At the DFT-r2SCAN level, Pb_{Cu} in wurtz-stannite MgCu2SiS4 (site fraction 1/8) shows a substitution energy of 2.54 eV.

According to r2SCAN+rVV10, Fe_{Mn} in MnCo2Al4 (#166) (site fraction 1/6) (remark: doubtful: it includes the strain energy of another functional's geometry) has a substitution energy of 0.62 eV.